First-principles data

formula & system & functional & remark & log₁₀ of the forward rate constant k$_f$ (s⁻¹) at 200 °C & log₁₀ of the forward rate constant k$_f$ (s⁻¹) at 300 °C & log₁₀ of the forward rate constant k$_f$ (s⁻¹) at 400 °C \\
\hline
dissociation of adsorbed CH$_3$OH into adsorbed CH$_2$OH and H on CO-precovered Ir(111) (7.8 CO per nm²) & periodic surface cell of 1.03 square nanometres & harmonic transition-state theory on RPBE//rev-vdW-DF2 & the layer rearranges into a higher form than its reference, and a lower one may exist; the reactant is unbound in this method, so this means little & 1.0 & 3.0 & 4.4 \\